Calculated properties

cubic CTi in Fm-3m, Ru diffusion by exchange with a vacancy, substitutional on the Ti site, paired with V_Ti by optB86b-vdW on r²SCAN geometries (remark: not checked against measurements; an upper bound; a lower path may be missing; activation energies built on it missed their lab check) => activation energy for migration in three dimensions 5.08 eV, energy of the highest solute–vacancy exchange transition state above the lowest-energy solute–vacancy pair 4.87 eV
cubic NTi in Fm-3m, interstitial Au diffusion by PBEsol on r²SCAN geometries (remark: not checked against measurements) => activation energy for migration in three dimensions 1.64 eV, E_sol of Au at the highest saddle point (μ_Au = E_bulk) 13.75 eV, energy of the true interstitial relative to the lowest-energy configuration, in which it occupies a host site 1.38 eV, direct interstitial hopping barrier (no intermediate substitutional configuration) 0.26 eV
Ru, interstitial F diffusion, path: the lowest for long-range travel along one line by DFT (PBEsol) => migration barrier 0.49 eV
cubic CoSi2 in Fm-3m, Ag diffusion by exchange with a vacancy, substitutional on the Co site, paired with V_Co by RPBE on r²SCAN geometries (remark: not checked against measurements; an upper bound; activation energies built on it missed their lab check) => activation energy for migration in three dimensions 2.00 eV, energy of the highest solute–vacancy exchange transition state above the lowest-energy solute–vacancy pair 1.48 eV
Al vacancy on Li-terminated L12 Al3Li(100), terminating atoms displaced, lowest energy found at the periodicity of the truncated bulk by DFT (r2SCAN) (remark: this method missed its lab check on pure metals' adatoms; this form of the face wouldn't be stable in equilibrium) => migration barrier 0.68 eV
diffusion of the Ti self-interstitial along the coincidence interface of C54 TiSi2(001) with two sheets of graphene, matched at 1:4 surface cells, rotated by 0.1°, graphene strained by -2.8% and -3.4%, with a the shortest axis and c the longest by RPBE+D4 (remark: the same calculation in r2SCAN missed its lab check; an idealized interface; the defect's lowest form includes an antisite, and might come apart; its dispersion energy is unsure) => migration energy along [110] 2.73 eV, E_a for in-plane migration perpendicular to [110] 2.55 eV
Ru2Al3 in I4/mmm, Al vacancy by DFT (r2SCAN) (remark: this method missed its lab check on diffusion in compounds; a lower path may exist; uses lower magnetic states in which it wasn't relaxed) => E_m along c 2.09 eV, defect formation energy plus migration barrier along the c axis, stoichiometric crystal at 300 °C 4.43 eV
Al adatom on Al-terminated L12 Al3Lu(110), unreconstructed surface, lowest-energy termination by DFT (PBEsol) (remark: the same calculation in r2SCAN missed its lab check on pure metals' adatoms; this ideal face wouldn't be stable in equilibrium) => migration energy along [001] 0.96 eV, migration barrier perpendicular to [001] 0.83 eV
the Si adatom on Rh/Si-terminated MnP-type RhSi(101), top atoms shifted to the lowest form found in the cut's own cell by DFT (r2SCAN) (remark: this method missed its lab check on pure metals' adatoms; a lower path may exist) => migration barrier perpendicular to [010] 0.75 eV, Arrhenius activation energy for diffusion (formation + migration) at right angles to [010], stoichiometric material at 300 °C 1.75 eV
Ta2AlC in P63/mmc, Co migration by the interstitial mechanism by HSE06 on r²SCAN geometries (remark: not checked against measurements; a hybrid on so coarse a k-mesh is unreliable in a metal) => migration energy in the (001) plane 0.38 eV
cubic Ta in Im-3m, Ni diffusion by exchange with a vacancy, substitutional on the Ta site, paired with V_Ta by PBEsol on r²SCAN geometries (remark: not checked against measurements) => activation energy for migration in three dimensions 1.38 eV, energy of the highest solute–vacancy exchange transition state above the lowest-energy solute–vacancy pair 1.38 eV, binding energy of the solute–vacancy pair (positive values mean binding) 0.40 eV
cubic BN, Va_N-mediated P_N diffusion, path: the lowest for long-range travel, charge +1 by DFT (PBEsol) (remark: not checked against measurements) => migration barrier 6.91 eV, activation volume for migration (positive when the barrier increases with pressure) 3.5 Å^3, strain derivative of the migration barrier for biaxial strain in the (001) plane (tensile positive), minimum over orientations -360 meV/%, strain derivative of the migration barrier for biaxial strain in the (001) plane (tensile positive), maximum over orientations 236 meV/%, smallest signed change in migration barrier per unit tensile strain over all orientations, uniaxial stress along [110] -242 meV/%, upper limit over orientations of the slope of hopping barrier versus tensile strain, uniaxial loading along [110] 150 meV/%
adsorbed Ta atom on Si-terminated Ta2Si(211) (CuAl2 type), terminating atoms displaced, lowest energy found at the periodicity of the truncated bulk by DFT (PBEsol) (remark: the same calculation in r2SCAN missed its lab check on pure metals' adatoms; a lower path may exist; this form of the face wouldn't be stable in equilibrium) => migration barrier perpendicular to [-111] 2.30 eV, Arrhenius activation energy for diffusion (formation + migration) at right angles to [-111], stoichiometric material at 300 °C 3.01 eV
the Hf vacancy on Hf/Si-terminated CuAl2-type Hf2Si(211), ideal cut, lowest-energy termination by DFT (PBEsol) (remark: the same calculation in r2SCAN missed its lab check on pure metals' adatoms; its lowest form is Si vacancy plus Si on Hf's site; a lower path may exist; this ideal face wouldn't be stable in equilibrium) => migration barrier perpendicular to [-111] 3.10 eV, Arrhenius activation energy for diffusion (formation + migration) at right angles to [-111], stoichiometric material at 300 °C 3.62 eV, migration barrier across [-111] relative to the lowest metastable state on the path 2.71 eV
theta-Al2O3, interstitial H diffusion, path: the lowest for long-range travel along one line, charge -1 by DFT (PBEsol) (remark: not checked against measurements) => migration barrier 1.14 eV, activation volume for migration (positive when the barrier increases with pressure) 0.0 Å^3, biaxial strain sensitivity of the activation energy for migration, (001) plane, tension positive -11 meV/%, change in migration barrier per unit tensile strain, uniaxial stress along [100] 98 meV/%
cubic RuSi in Pm-3m, Si self-interstitial (Si_i) by DFT (r2SCAN) (remark: this method missed its lab check on diffusion in compounds; a lower path may exist) => migration barrier 0.28 eV, Q (formation plus migration), stoichiometric crystal at 300 °C 6.56 eV
hexagonal CMo in P-6m2, interstitial Co diffusion by HSE06 on r²SCAN geometries (remark: not checked against measurements; a hybrid on so coarse a k-mesh is unreliable in a metal) => migration energy in the (001) plane 1.76 eV
Ti adatom on Al-terminated Cmmm Al2Ti(110), energetically favored termination of the ideal surface, Miller indices for a < b by RPBE (remark: the same calculation in r2SCAN missed its lab check on pure metals' adatoms; its lowest form is Ti on Al's site plus Al adatom; a lower path may exist; uses lower magnetic states in which it wasn't relaxed; this ideal face wouldn't be stable in equilibrium) => migration energy along [001] 1.19 eV, Q_∥ (E_f + E_m) for diffusion parallel to [001], stoichiometric crystal at 300 °C 1.86 eV, migration barrier along [001] relative to the lowest metastable state on the path 1.03 eV, E_TS − E(unreconstructed defect) for migration along [001] 0.99 eV
cubic AlNi in Pm-3m, Hf diffusion by exchange with a vacancy, substitutional on the Al site, paired with V_Al by RPBE on r²SCAN geometries (remark: not checked against measurements; an upper bound; activation energies built on it missed their lab check) => activation energy for migration in three dimensions 1.87 eV, energy of the highest solute–vacancy exchange transition state above the lowest-energy solute–vacancy pair 1.23 eV
MgO, Va_Mg-mediated Na_Mg diffusion, path: the lowest for long-range travel, charge -3 by DFT (PBEsol) (remark: the pair may not be bound; not checked against measurements) => migration barrier 1.64 eV
zinc blende AsB, interstitial P diffusion, path: the lowest for long-range travel, charge -1 by DFT (r2SCAN) (remark: not checked against measurements) => migration barrier 1.58 eV, activation volume for migration (positive when the barrier increases with pressure) 1.5 Å^3, strain derivative of the migration barrier for biaxial strain in the (001) plane (tensile positive), minimum over orientations -32 meV/%, strain derivative of the migration barrier for biaxial strain in the (001) plane (tensile positive), maximum over orientations -15 meV/%, smallest signed change in migration barrier per unit tensile strain over all orientations, uniaxial stress along [110] -151 meV/%, upper limit over orientations of the slope of hopping barrier versus tensile strain, uniaxial loading along [110] 120 meV/%
orthorhombic Al3Ni5 in Cmmm, Ni–Al vacancy pair, a < b setting by DFT (r2SCAN) (remark: this method missed its lab check on diffusion in compounds; a lower path may exist) => migration barrier along the a axis 1.47 eV, Q_a (E_f + E_m), stoichiometric crystal at 300 °C 4.08 eV, diffusion barrier along [100] with the lowest metastable state along the pathway as the energy zero 1.36 eV, migration barrier along b 1.28 eV, b-axis diffusion activation energy, E_f + E_m, stoichiometric crystal at 300 °C 3.89 eV, E_m (∥ b) from the lowest metastable minimum on the path 1.17 eV
diffusion of the Ru self-interstitial along the coincidence interface of RuAl(110) with Ta-terminated WC-type TaN(0001), commensurate 6:10 interface supercell, rotated 24.7°, TaN strained 1.6%/-0.5% by DFT (r2SCAN) (remark: this method missed its lab check; an idealized interface) => migration energy along [001] 1.21 eV, migration energy along [1-10] 1.21 eV, excess migration barrier over bulk for the easiest direction 1.14 eV, migration barrier in the easiest direction minus the bulk's, plus the segregation energy -0.17 eV
orthorhombic HfO2 in Pca21, Va_Hf-mediated W_Hf diffusion, path: the lowest for long-range travel along one line, charge -2 by hybrid DFT (HSE06) (remark: not checked against measurements) => migration barrier 2.98 eV
Ni adatom on Ni-terminated δ-Ni2Si(100), unreconstructed surface, lowest-energy termination by DFT (r2SCAN) (remark: this method missed its lab check on pure metals' adatoms; a lower path may exist) => migration barrier perpendicular to [010] 1.45 eV, Arrhenius activation energy for diffusion (formation + migration) at right angles to [010], stoichiometric material at 300 °C 1.84 eV
GaP, interstitial H diffusion, path: the lowest for long-range travel, charge +1 by hybrid DFT (HSE06) (remark: not checked against measurements) => migration barrier 0.83 eV, activation volume for migration (positive when the barrier increases with pressure) -6.6 Å^3, strain derivative of the migration barrier for biaxial strain in the (001) plane (tensile positive), minimum over orientations 24 meV/%, strain derivative of the migration barrier for biaxial strain in the (001) plane (tensile positive), maximum over orientations 76 meV/%, smallest signed change in migration barrier per unit tensile strain over all orientations, uniaxial stress along [110] 8 meV/%, upper limit over orientations of the slope of hopping barrier versus tensile strain, uniaxial loading along [110] 66 meV/%
cubic NZr in Fm-3m, Ag diffusion by exchange with a vacancy, substitutional on the Zr site, paired with V_Zr by optB86b-vdW on r²SCAN geometries (remark: not checked against measurements; activation energies built on it missed their lab check) => activation energy for migration in three dimensions 3.36 eV, energy of the highest solute–vacancy exchange transition state above the lowest-energy solute–vacancy pair 0.47 eV
monoclinic Ga2O3, interstitial P diffusion, path: the lowest for long-range travel along one line, charge +3 by DFT (r2SCAN) (remark: not checked against measurements) => migration barrier 2.00 eV, activation volume for migration (positive when the barrier increases with pressure) -7.9 Å^3, biaxial strain sensitivity of the activation energy for migration, (001) plane, tension positive 221 meV/%, change in migration barrier per unit tensile strain, uniaxial stress along [100] 28 meV/%
Al vacancy on the Al/Cu-terminated (001) surface of C2/m CuAl, most stable ideal bulk termination, β = 125° cell setting by DFT (r2SCAN) (remark: this method missed its lab check on pure metals' adatoms; its lowest form is Cu vacancy plus Cu on Al's site; a lower path may exist) => migration barrier perpendicular to [0-10] 1.80 eV, Arrhenius activation energy for diffusion (formation + migration) at right angles to [0-10], stoichiometric material at 300 °C 2.74 eV, transition state energy E_TS across [0-10] with the unreconstructed defect as the energy zero 1.58 eV
c-In2O3, interstitial Mn diffusion, path: the lowest for long-range travel, charge +2 by DFT (r2SCAN) (remark: not checked against measurements) => migration barrier 0.72 eV, activation volume for migration (positive when the barrier increases with pressure) 5.7 Å^3
the Sc vacancy on Al-terminated L12 Al3Sc(110), ideal cut, lowest-energy termination by RPBE (remark: the same calculation in r2SCAN missed its lab check on pure metals' adatoms; a lower path may exist) => migration energy along [001] 1.88 eV, Q_∥ (E_f + E_m) for diffusion parallel to [001], stoichiometric crystal at 300 °C 2.88 eV
cubic CZr in Fm-3m, Ru diffusion by exchange with a vacancy, substitutional on the Zr site, paired with V_Zr by optB86b-vdW on r²SCAN geometries (remark: not checked against measurements; a lower resting form isn't counted; a lower path may be missing; activation energies built on it missed their lab check) => activation energy for migration in three dimensions 4.01 eV, energy of the highest solute–vacancy exchange transition state above the lowest-energy solute–vacancy pair 3.65 eV